Calculated properties

Compound; System; Method; Remark; Unit-cell dimension a [Å]
rocksalt-structured GaN with substitutional Lu at a cation fraction of 33.3%; σ = 0, single SQS configuration, Ga32Lu16N48; DFT (PBEsol); not checked against measurements; 4.459